Q: What does PBE0-D3(BJ)/SMD//B3LYP-D4 with no outer waters give for the aqueous conversion of [Co(C2H6O7P2)(H2O)4] (octahedral, quartet, ligand bound by 2 phosphoryl O, protonated at alcohol O and phosphoryl O ×2) to [Co(C2H6O7P2)(H2O)3] (octahedral, quartet, ligand bound by 1 alcohol OH and 2 phosphoryl O, protonated at coordinated alcohol O and phosphoryl O ×2) (balanced by liquid water; ligand, in any protonation state: 1-hydroxyethane-1,1-diphosphonate) (remark: not checked against measurements)?
A: The ΔG° at 25 °C is 3.8 kJ/mol.

Task: estimate the r2SCAN ΔSCF on r2SCAN+rVV10 geometries result for a C atom (in C6H15O3Si; bonded to 3 H and C; one of 3 alike) of reacted Si(OEt)4 (split into C6H15O3Si (on O and Zn) and C2H5O (on Zn)) on bare amorphous InGaZnO4 (coverage 0.86 per nm²) (remark: its lab check passed, but had no case like this; one small patch, and a learned potential made the glass; other products may be lower).
Answer: carbon 1s ionisation energy referred to the adsorbate-free surface's vacuum level after calibration against a single measured line 290.48 eV

Q: What does HSE06 + Boltzmann transport with a constant relaxation time give for LiSn (P2/m) (r2SCAN structure, axes b < a < c) (remark: the same calculation in r2SCAN missed its lab check on Hall coefficients for a constant mean free path; so anisotropic that a polycrystal's value can lie far from the mean)?
A: The ordinary Hall coefficient R_0 in the weak-field limit at 295 K, averaged over directions (negative for electron-like carriers) is 0.649 ×10⁻¹⁰ m³/C.

Task: estimate the HSE06 on r2SCAN+rVV10 geometries result for tetragonal (P42/nmc) ZrO2 with uncompensated vacancies on 1.56% of the O sites (stress-free, Zr32O63 cell) (remark: the same calculation in r2SCAN+rVV10 missed its lab check).
Answer: energy relative to the polar o-phase (Pca2_1) 28.6 meV per formula unit

Task: estimate the hybrid DFT (HSE06) result for Li2MgIn (Fm-3m, no. 225) (geometry optimized at the r²SCAN level).
Answer: ρ₀λ product (constant mean free path approximation) 11.6 ×10⁻¹⁶ Ω m²

Q: What does DFT (r2SCAN) give for an O atom (bonded to 2 Ga and 1 Zn; 2.93 Å from the defect) at interstitial H (charge -1; as H on metal; nearest metals Zn at 1.7 Å, Zn at 1.8 Å, Zn at 1.9 Å, Ga at 3.1 Å and Ga at 3.5 Å) in amorphous Ga-Zn oxide (Ga:Zn = 2:1) (remark: such values missed their lab check; a learned potential made the glass; usually not the lowest form at this charge; includes a lasting rearrangement of the glass)?
A: The oxygen-17 quadrupolar coupling C_Q is 5.47 MHz and the η (EFG) is 0.54.

Task: estimate the PBEsol ΔSCF on r2SCAN+rVV10 geometries result for an S atom (bonded to H and C, and to Hf of the surface; donating an H bond to O) of intact adsorbed BuSH on hydroxylated monoclinic HfO2(-111), with 2.3 terminal OH and 2.3 bridging OH per nm² (coverage 0.76 per nm²) (remark: its lab check passed, but had no case like this).
Answer: sulfur 2p3/2 ionisation energy referred to the adsorbate-free surface's vacuum level after calibration against a single measured line 168.22 eV

Task: estimate the B2GP-PLYP-D3(BJ)//ωB97X-D3(BJ) result for the gas-phase dissociative electron attachment e⁻ + AlH2(nBu) → AlH2⁻ + nBu (remark: not checked against measurements).
Answer: 0 K thermochemical limit for the reaction 2.32 eV

Q: What does DD-PBE0 on r2SCAN+rVV10 geometries give for BaSnO3 perovskite ((111) film at 0% biaxial strain, space group Pm-3m) (remark: not checked against measurements)?
A: The theoretical band gap is 2.90 eV.

Q: What does one-shot HSE06 on r2SCAN+rVV10 orbitals and geometries give for the 6-cation-layer free-standing (-201) slab of C2/m θ-Al2O3 (bare slab, Miller indices for a 11.8 × 2.9 × 5.6 Å cell) (remark: not checked against measurements; the k-mesh can miss a band edge)?
A: The mean electron affinity χ of the two faces, referenced to the bulk conduction band minimum is 2.54 eV.

Task: estimate the HSE06 on r2SCAN geometries result for an O vacancy (charge +1; the missing O was bonded to 3 In and 1 Zn; nearest metals In at 2.3 Å, In at 2.4 Å, Zn at 2.5 Å, In at 2.8 Å and Ga at 3.0 Å) in amorphous oxide with a metal composition of In:Ga:Zn = 2:1:3 (remark: not checked against measurements; a learned potential made the glass; this form is never the stable one in HSE06).
Answer: rms EPR linewidth ΔB_rms (whole pattern, In, Ga and H hyperfine structure) 525.2 mT, square root of the second central moment of the full EPR spectrum due to In, Ga and H hyperfine interactions without the nucleus contributing most 3.7 mT and spin delocalization (participation ratio, fraction of the ~160-atom cell) 0.034

Task: estimate the r2SCAN on r2SCAN+rVV10 geometries result for a surface Si atom (bonded to Cl and 3 Si; 1.9 Å below the adsorbate-free surface's top heavy atom) beside reacted Zr(NMe2)4 (split into C6H18ClN3Zr (with Cl from the slab, with no bond to the surface) and C2H6N (on Si)) on Si(100)-(2×1) with two Cl atoms per dimer, one at each end (0.85 nm⁻² coverage) (remark: other products may be lower).
Answer: Bader charge on Si in the ground state 0.74 e

Task: estimate the PBEsol ΔSCF on r2SCAN+rVV10 geometries result for a surface O atom (bonded to Si, and to W of the adsorbate; accepting an H bond from O; 0.6 Å below the adsorbate-free surface's top heavy atom) beside the adsorbed product of the step O-H* + O-W(NtBu)2(NMe2)* → (O)2W(NtBu)2* + HNMe2 (earlier: W(NtBu)2(NMe2)2 binds at O-H and loses NMe2 as HNMe2) on amorphous SiO2 with 4.1 OH per nm² (coverage 0.69 per nm²) (remark: its lab check passed, but had no case like this; one small patch, and a learned potential made the glass; the surface is metastable, as it has a lower form; the product may have lower forms).
Answer: oxygen 1s ionisation energy referred to the adsorbate-free surface's vacuum level after calibration against a single measured line 537.55 eV and O 1s chemical shift referenced to the substrate's own O 1s line -0.62 eV

Q: What does r2SCAN+rVV10 give for the etch step (*Ge)2GeCl2 + HCl(g) → (*Ge)GeCl3 + *GeH (HCl breaking the Ge-Ge back bond; once the site has reacted with 1 HCl) on germanium (100)-(2×1) with a single chlorine on each dimer atom (1.28 nm² surface cell) (remark: includes the strain of a crowded layer)?
A: The length of the newly formed Ge-Cl bond in the product is 2.16 angstrom and the length of the newly formed Ge-H bond in the product is 1.53 angstrom.

Task: estimate the PBE0-D3(BJ)//ωB97X-D3(BJ) result for the gas-phase ion-pair formation e⁻ + SiMe2(NHtBu) → SiMe(NHtBu)⁺ + CH3⁻ + e⁻ (remark: not checked against measurements).
Answer: 0 K thermochemical limit for the reaction 9.51 eV

Task: estimate the DFT (r2SCAN) result for P on Si's site next to interstitial C in 4H-SiC (P63mc) (4H polytype, charge -1, C1 but nearly Cs symmetry, atom: the defect's C, with 1 C, 1 P and 3 Si as neighbours).
Answer: largest eigenvalue of the on-site force-constant matrix (all other atoms held fixed) 64.8 eV/Å², on-site force constant along the intermediate principal axis (all other atoms fixed) 29.9 eV/Å² and on-site force constant along the softest direction (all other atoms fixed) 4.75 eV/Å²